With LDA on r2SCAN+rVV10 geometries, we obtain for a free-standing (001) slab of polar orthorhombic (Pca21) Hf₀.₅Zr₀.₅O₂ with 6 cation layers (polar axis c, Hf and Zr in alternate planes, at -3% biaxial strain, bare, faces named by its polarization as cut) (remark: not checked against measurements; the film left that phase as it relaxed, and what it became depends on the search) a (E_slab − N·E_bulk)/(2A), with E_bulk at the same strain as the slab of 1.755 J/m2, an E − E_bulk(monoclinic P21/c, unstrained) of 541.2 meV per cation and a difference in vacuum energy level, positively poled face minus negatively poled face of 0.00 eV.

With PBEsol on r2SCAN+rVV10 geometries, we obtain for a cubic HfO₂ (111) slab model (space group P4̄3m, 5 cation layers, no substrate) (at -6% biaxial strain, bare, held to its symmetry) (remark: not checked against measurements; includes the effect of the field from its faces' net charge; keeps its phase only while its symmetry is held) a (E_slab − N·E_bulk)/(2A), with E_bulk at the same strain as the slab of 0.718 J/m2 and an E − E_bulk(monoclinic P21/c, unstrained) of 481.2 meV per cation.

With PBEsol on r2SCAN+rVV10 geometries, we obtain for a freestanding (011)-oriented nonpolar Pbcn ZrO₂ thin film with a thickness of 8 cation layers (indexed with a = 5.0 Å, b = 5.6 Å, c = 5.2 Å, no adsorbates) (remark: not checked against measurements; the Pbcn crystal isn't quite a minimum; the film left that phase as it relaxed, and what it became depends on the search) a surface excess energy per unit area relative to the parent crystal, averaged over both sides of 1.406 J/m2, an energy measured from that of the bulk P21/c monoclinic structure of 581.1 meV per cation and a magnitude of the vacuum-level step across the film of 0.01 eV.